Cl replacing Se (site 2 of 4) in ordered NbW0.5Mo0.5Se4 [Pmm2] (1 in 16) was studied in r²SCAN+rVV10, where its substitutional energy equals -1.25 eV.
Within DFT-PBE, Ba3Zr2SnO9 [Cmmm] is found to have a formation energy of -2.93 eV per atom.